DFT results

When ordered Sn0.25Ge0.75O2 (P2, monoclinic) is calculated with rev-vdW-DF2, the formation energy referenced to the Pbcn phases of SnO2 and GeO2 is 24.27 meV atom⁻¹.